First-principles data

Compound, Symmetry, System, Theory, Remark, Result
Al3N2As, Cmc21, +0.75% biaxial strain in the (001) plane, HSE06, -, conduction-band effective mass 0.33 m0
Mo3GeSi5, #107, -, HSE06, -, calculated energy gap 0.00 eV
NiAuPd3Ga, #187, -, HSE06, -, calculated energy gap 0.00 eV
Sc4As2Se3, #12, -, HSE06, -, calculated smallest valence-to-conduction band gap at the same k-point 0.968 eV
C14H20CuF12N2O2, #13, -, r2SCAN+D4, -, maximum site-projected spin moment 0.620 μ_B
Bi2MnAlO6, P4/mmm, -, HSEsol, -, magnetic moment 0.40 μB per atom
Nb7Co, #229, -, HSE06, -, calculated energy gap 0.00 eV
MoSiC2, #115, under an applied pressure of 7.5 GPa, LDA, without LO-TO splitting, highest-frequency Γ mode without LO–TO splitting 756 cm^-1